Calculated properties

With PBEsol, we obtain for chalcopyrite NaPN$_{2}$ (-1.6% equibiaxial strain in (001)) an out-of-plane strain ε$_{⊥}$ for the (001) orientation of 2.026 %.
Calculations on Mn$_{2}$OSe in P$\bar{4}$m2, tetragonal (+2% equibiaxial strain in (001)) with PBEsol yield an out-of-plane strain ε$_{⊥}$ for the (001) orientation of -3.083 %.